Calculated properties

IGZO [P2/m], (Ga_Zn + N_O) complex, Ga and Zn ordered in rows, charge +1, spin 1/2, on the O site with 2 Ga and 2 Zn at a mean 2.03 Å, about Cs symmetry, nucleus: In with 6 O at 2.14 to 2.22 Å, 3.22 Å from the atom with the most spin by DD-PBE0 on HSE06 geometries => quadrupole coupling eQVzz/h of ¹¹⁵In 136 MHz, net spin on the atom (in its Voronoi cell) -0.002 electrons
c-indium oxide, Co_In center, charge +1, spin 1/2, on the In site with 6 O at a mean 2.18 Å, about S6 symmetry, nucleus: In with 6 O at 2.17 to 2.21 Å, 5.07 Å from the atom with the most spin, mean of 6 alike by r²SCAN on HSE06 geometries => quadrupole coupling eQVzz/h of ¹¹⁵In 147 MHz, net spin on the atom (in its Voronoi cell) 0.000 electrons